Computed values

formula & symmetry & case & theory & remark & result \\
\hline
YAgCuIn & F-43m & (110) face, 9.5 Å thick layer & WC & - & average DOS within approximately ±0.2 eV of the Fermi level 0.594 states/eV per atom \\
Ir2MnTe6 & - & (010)-oriented film, with a thickness of about 8 Å, orientation given in the ordered crystal's own axes & DFT-PBEsol & - & average DOS within approximately ±0.2 eV of the Fermi level 0.566 states/eV per atom; spin polarization around the Fermi energy -0.25 %; largest local spin magnetic moment μ_spin 3.235 μ_B \\
Hf2CoNi6 & C2/m & (001) face, 11.9 Å thick layer & DFT-PBEsol & - & average DOS within approximately ±0.2 eV of the Fermi level 1.115 states/eV per atom; spin polarization around the Fermi energy -23.31 %; largest local spin magnetic moment μ_spin 0.719 μ_B \\
Nb3PdS6 & R-3 & - & DFT-HSE06 & - & average DOS within approximately ±0.2 eV of the Fermi level 0.605 states/eV per atom \\
WCr & - & (001)-oriented film, ca. 12 Å thick, outermost tungsten exchanged for vanadium & MS-PBEl & doubtful & average DOS within approximately ±0.2 eV of the Fermi level 0.601 states/eV per atom; spin polarization around the Fermi energy 36.96 %; largest local spin magnetic moment μ_spin 1.986 μ_B \\
Sc2SnN & R-3m & (11-20) face, 8.2 Å thick layer & optB88-vdW & - & average DOS within approximately ±0.2 eV of the Fermi level 0.557 states/eV per atom \\
VNiGe & Pnma & (110) face, 9.3 Å thick layer & DFT-HSE06 & - & average DOS within approximately ±0.2 eV of the Fermi level 0.442 states/eV per atom \\
SrCd2 & Imma & (110) face, 4.3 Å thick layer & DFT-HSE06 & doubtful & average DOS within approximately ±0.2 eV of the Fermi level 0.421 states/eV per atom \\
ZrNbTe4 & C2/m & sheet, 1 layer & HSEsol & - & average DOS within approximately ±0.2 eV of the Fermi level 0.424 states/eV per atom \\
TaSn2S4Se2 & Cm & - & HSE06+D3(BJ) & - & average DOS within approximately ±0.2 eV of the Fermi level 0.163 states/eV per atom \\
BaNi2Si & P6_3/mmc & (11-20) face, 10.0 Å thick layer & r2SCAN+rVV10 & doubtful & average DOS within approximately ±0.2 eV of the Fermi level 0.700 states/eV per atom \\
La3Au2Si4 & C2/m & (001) face, 8.3 Å thick layer & WC & - & average DOS within approximately ±0.2 eV of the Fermi level 0.696 states/eV per atom \\
Cu8In & I4/mmm & - & r2SCAN+SOC & - & average DOS within approximately ±0.2 eV of the Fermi level 0.305 states/eV per atom \\
Sr2Pd2Al & Fdd2 & - & optB88-vdW & - & average DOS within approximately ±0.2 eV of the Fermi level 0.539 states/eV per atom \\
Sc3RuCo2Sn3 & P-62m & - & vdW-DF2 & - & average DOS within approximately ±0.2 eV of the Fermi level 0.688 states/eV per atom; spin polarization around the Fermi energy -5.32 % \\
WTi2O6 & P-31m & (10-10) surface, 17.2 Å film & DFT-PBEsol & - & average DOS within approximately ±0.2 eV of the Fermi level 0.556 states/eV per atom; spin polarization around the Fermi energy 17.96 %; largest local spin magnetic moment μ_spin 0.277 μ_B \\
In2AlSb3 & Pmmn & (100) face, 5.0 Å thick layer & DFT-r2SCAN & doubtful & average DOS within approximately ±0.2 eV of the Fermi level 0.275 states/eV per atom \\
TaW2Mo2 & R-3m & (10-11) face, 11.2 Å thick layer & DFT-PBEsol & - & average DOS within approximately ±0.2 eV of the Fermi level 0.789 states/eV per atom \\
BaTiRhP2 & I-4m2 & - & DFT-PBEsol & - & average DOS within approximately ±0.2 eV of the Fermi level 0.447 states/eV per atom \\
Y3NiIn5 & P-62m & (10-10) face, 6.4 Å thick layer & DFT-r2SCAN & doubtful & average DOS within approximately ±0.2 eV of the Fermi level 0.841 states/eV per atom \\
HfPt2Cu & I4/mmm & (100) face, 5.9 Å thick layer & DFT-HSE06 & - & average DOS within approximately ±0.2 eV of the Fermi level 0.677 states/eV per atom \\
Ta4W5 & I4/mmm & - & r2SCAN+SOC & - & average DOS within approximately ±0.2 eV of the Fermi level 0.585 states/eV per atom \\
Cu2MoCl6 & R3 & - & MS0 & - & average DOS within approximately ±0.2 eV of the Fermi level 0.483 states/eV per atom; spin polarization around the Fermi energy 99.93 %; largest local spin magnetic moment μ_spin 1.994 μ_B \\
NaCd4As3 & R-3m & (11-20) face, 6.7 Å thick layer & DFT-PBEsol & - & average DOS within approximately ±0.2 eV of the Fermi level 0.154 states/eV per atom \\